Simulation summary

- monoclinic HfO2 (space group P21/c), N on O's site next to Ta on Hf's site, on the O site with 3 Hf neighbours at a mean 2.08 Å, net spin 0 μB at charge +2 and 1 μB at charge +1: HSE06 hybrid DFT (remark: one charge is never the lowest (negative U); a lower electronic state was found; the carrier changes its orbital on the way; one vibration describes it poorly; such barriers missed their lab check, and real ones can be far lower) electron capture barrier from Marcus theory (initial charge state +2) 0.14 eV
- diamond cubic elemental silicon, Al_Si–Sn_Si, total magnetization (μB): 1 for q = 0, 0 for q = -1: HISS (remark: the pair isn't bound at some charges; such barriers missed their lab check, and real ones can be far lower) electron capture barrier from Marcus theory (initial charge state 0) 1.24 eV, Marcus-theory energy barrier to hole capture, initial charge -1 0.03 eV